1. CdO, 2D sheet: DFT-r2SCAN (remark: doubtful) heat of formation -0.84 eV/atom